Simulation summary

- polar orthorhombic (Pca21) HfO2 with Ca on 3.12% of the cation sites and compensating vacancies on 1.56% of the O sites, (001) film at 0% biaxial strain, one quasi-random Hf31CaO63 cell: r²SCAN+rVV10 effective coordination of Ca atoms 5.9, mean bond length at Ca sites 2.292 Å, effective coordination of Hf atoms 6.7, mean bond length at Hf sites 2.128 Å, effective coordination of O atoms 3.4, mean bond length at O sites 2.130 Å
- superlattice of alternating (111) layers of perovskite SrTiO3 and CaTiO3, 1 and 1 cation planes in turn, stress-free, space group Pmn21: r²SCAN+rVV10 (remark: not checked against measurements) Ca-site ECoN 8.3, largest deviation of Ca from its ideal lattice site 0.19 Å, average distance from Ti to its bonded neighbors 1.952 Å, shortest Ti–ligand distance 1.915 Å, Ti-site ECoN 5.9, largest deviation of Ti from its ideal lattice site 0.06 Å
- O-deficient Ca-doped monoclinic Hf0.5Zr0.5O2 (P21/c), 3.12% of cations replaced by Ca, 1.56% of O sites vacant to balance the dopant and 1.56% more vacant and uncompensated, stress-free, one quasi-random Zr16Hf15CaO62 cell: r²SCAN+rVV10 effective coordination of Ca atoms 5.9, mean bond length at Ca sites 2.272 Å, effective coordination of Hf atoms 6.5, mean bond length at Hf sites 2.121 Å, effective coordination of Zr atoms 6.5, mean bond length at Zr sites 2.138 Å
- polar orthorhombic Hf0.5Zr0.5O2 (space group 29) with cation-site Ca at 3.12% and compensating O vacancies on 1.56% of the O sublattice, clamped to the polar phase's (001) plane at -3% biaxial strain, in its own lowest orientation, one quasi-random Zr16Hf15CaO63 cell: r²SCAN+rVV10 effective coordination of Ca atoms 5.9, mean bond length at Ca sites 2.288 Å, effective coordination of Hf atoms 6.7, mean bond length at Hf sites 2.120 Å, effective coordination of Zr atoms 6.6, mean bond length at Zr sites 2.134 Å
- Ca:ZrO2 in the antipolar Pbca phase, 3.12 cation% Ca, with compensating V_O on 1.56% of O sites, clamped to the polar phase's (111) plane at +2% biaxial strain, in its own lowest orientation, one quasi-random Zr31CaO63 cell: r²SCAN+rVV10 effective coordination of Ca atoms 6.1, mean bond length at Ca sites 2.339 Å, effective coordination of Zr atoms 6.7, mean bond length at Zr sites 2.159 Å, effective coordination of O atoms 3.4, mean bond length at O sites 2.160 Å
- polar orthorhombic ZrO2 (space group 29) with cation-site Ca at 9.38% and compensating O vacancies on 4.69% of the O sublattice, stress-free, one quasi-random Zr29Ca3O61 cell: r²SCAN+rVV10 (remark: the polar phase is strongly distorted) effective coordination of Ca atoms 6.5, mean bond length at Ca sites 2.329 Å, effective coordination of Zr atoms 6.4, mean bond length at Zr sites 2.135 Å, effective coordination of O atoms 3.3, mean bond length at O sites 2.145 Å
- a (111) superlattice of perovskite SrTiO3 and CaZrO3, 2 and 2 cation planes in turn, stress-free, space group R3: r²SCAN+rVV10 (remark: not checked against measurements) Ca-site ECoN 5.9, largest deviation of Ca from its ideal lattice site 0.52 Å, average distance from Ti to its bonded neighbors 1.951 Å, shortest Ti–ligand distance 1.866 Å, Ti-site ECoN 5.5, largest deviation of Ti from its ideal lattice site 0.17 Å
- superlattice of alternating (111) layers of perovskite SrTiO3 and CaHfO3, 3 and 1 cation planes in turn, stress-free, space group R3: r²SCAN+rVV10 (remark: not checked against measurements) Ca-site ECoN 6.3, largest deviation of Ca from its ideal lattice site 0.37 Å, average distance from Ti to its bonded neighbors 1.953 Å, shortest Ti–ligand distance 1.886 Å, Ti-site ECoN 5.8, largest deviation of Ti from its ideal lattice site 0.11 Å